Simulation summary

Within harmonic transition-state theory on optB88-vdW//rev-vdW-DF2, the reaction of adsorbed MoO2(NH)Br2 with adsorbed H to produce adsorbed MoO2(NH)Br and HBr on the Mo/N-terminated (001) surface of β-Mo2N (remark: the same calculation in rev-vdW-DF2 missed its lab check on barriers; the program warned about an electronic state; close to its periodic image, so may depend on the cell's size; only an estimate, as no saddle converged) is found to have a log10 of the reverse rate constant in s⁻¹ at 300 °C, per site at unit coverages of 7.1.

Within harmonic transition-state theory on RPBE//rev-vdW-DF2, the Langmuir–Hinshelwood step Al(CH3)3Cl* + Rh(PF3)2* → Rh(CH3)(PF3)2* + Al(CH3)2Cl* on Rh(111) (remark: a lower path, on which other bonds change too, may exist; only an estimate, as no saddle converged) is found to have a log10 of the reverse rate constant in s⁻¹ at 300 °C, per site at unit coverages of -2.6.

Within harmonic transition-state theory on r²SCAN+rVV10//rev-vdW-DF2, the surface reaction Al(CH3)Br2_ads → Al(CH3)Br_ads + Br_ads on single-crystal Mo(110) (remark: the same calculation in rev-vdW-DF2 missed its lab check on barriers; a bond is so stretched that an adsorbate may be little more than its pieces; no saddle, as the path falls straight to the products; a reactant or product has no intact minimum; further bonds break past the saddle) is found to have a log10 of the reverse rate constant in s⁻¹ at 300 °C, per site at unit coverages of 5.6.

Within harmonic transition-state theory on optB88-vdW//rev-vdW-DF2, the elementary step *SiI3N(C(CH3)(NCH(CH3)2))(CH(CH3)2) → *SiI3 + *iPr-amd on the Si termination of CoSi2(111) (iPr-amd: N,N'-diisopropylacetamidinate) (remark: the same calculation in rev-vdW-DF2 missed its lab check on barriers) is found to have a log10 of the reverse rate constant in s⁻¹ at 300 °C, per site at unit coverages of -18.6 and a base-10 logarithm of the reactive sticking coefficient at 300 °C of -18.6.

Within harmonic transition-state theory on rev-vdW-DF2, the elementary step SiH3OCH3* + * → SiH2OCH3* + H* on TaSi2(10-12) with Si termination (remark: this method missed its lab check on barriers; the surface itself rearranges) is found to have a log10 of the reverse rate constant in s⁻¹ at 300 °C, per site at unit coverages of 7.9.

the fragmentation of adsorbed SiCl3OH into SiCl3 and OH adspecies on Si-terminated t-WSi2(112) was studied in harmonic transition-state theory on RPBE//rev-vdW-DF2 (remark: the saddle is mainly another motion than the bond's breaking), where its log10 of the reverse rate constant in s⁻¹ at 300 °C, per site at unit coverages equals -4.4 and its base-10 logarithm of the reactive sticking coefficient at 300 °C equals -13.4.

the reaction Co(tmeda)Cl2* + H* → Co(tmeda)Cl* + HCl* on Al/Co-terminated CoAl(110) (tmeda: tetramethylethylenediamine) was studied in harmonic transition-state theory on RPBE//rev-vdW-DF2 (remark: only an estimate, as no saddle converged), where its log10 of the reverse rate constant in s⁻¹ at 300 °C, per site at unit coverages equals 7.1.

the reaction SiF* + H* → HF* + Si* on Ni-terminated δ-Ni2Si(100) (axes b < a < c) was studied in harmonic transition-state theory on r²SCAN+rVV10//rev-vdW-DF2 (remark: the same calculation in rev-vdW-DF2 missed its lab check on barriers; the surface itself rearranges), where its log10 of the reverse rate constant in s⁻¹ at 300 °C, per site at unit coverages equals 8.7.